According to r2SCAN+D4, Si2H6BrCl (No. 2) has an atomic volume of 16.9 A^3/atom.